First-principles data

1. RuAl2Si in P4/nmm: r²SCAN total magnetic moment per atom 0.00 μB/atom
2. trigonal Bi2Mg3: r²SCAN+rVV10 mean atomic volume 27.6 Å3/atom
3. Mn in I-43m: r²SCAN crystallographic density Dx 6.38 g/cm³, formation energy ΔEcp relative to the most competing phases 119 meV/atom, cohesive energy 3.11 eV per atom, electronic density of states at the Fermi level N(EF) 0.92 per eV per atom [experimental value: density = 7.3 g/cm³ (near STP), cohesive energy = 66.7 kcal/mol (heat of sublimation)]
4. Na3VO4·3H2O in R3: HSE theoretical band gap 5.71 eV